Crystal	Space group	Functional	Volume [Å³ per atom]
MoGaAl4	C2221	DFT-r2SCAN	15.2
Ba2HfTiO6	Fm-3m	DFT-r2SCAN	13.6
Sm₃Sc₃Pd₂Ag	P6̄2m, no. 189	DFT-r2SCAN	24.3
WRe₂Se₄	P1̄, no. 2	r2SCAN+rVV10	21.1